Computed values

MnCoRuSn (No. 47) by AM05 (remark: doubtful: it includes the strain energy of another functional's geometry) -> excess enthalpy over a mechanical mixture of P4/mmm MnCo2Sn and P4/mmm MnRu2Sn 44.29 meV atom⁻¹